Computed values

With r2SCAN, we obtain for La2YGa4 in Immm a small-sphere absorption in water over the 400–700 nm range of 16 μm²/μm³ and a small-sphere absorption in water over the 700–1350 nm range of 5.5 μm²/μm³.
Calculations on Lu2V2O7 in P1 with HSE06 yield a calculated minimum direct band gap of 1.81 eV.